- Si dangling bond (backed by three O) with added OH near the interface of SiO2 on Si0.5Ge0.5(001) strained to Si, 3.2 angstroms inside the SiO2 (amorphous) from interface 2: HSE (remark: one site in one model; the site was built around H, so may be tight; a lower structure may be missing; not checked against measurements) binding energy (positive if bound) relative to a free OH radical (charge 0 before and after) 5.87 eV, binding energy (positive if bound) relative to a free OH radical (Fermi level at the VBM of Si0.5Ge0.5) 5.87 eV, binding energy (positive if bound) relative to a free OH radical (Fermi level at mid-gap of Si0.5Ge0.5) 5.87 eV, binding energy (positive if bound) relative to a free OH radical (Fermi level at the CBM of Si0.5Ge0.5) 5.87 eV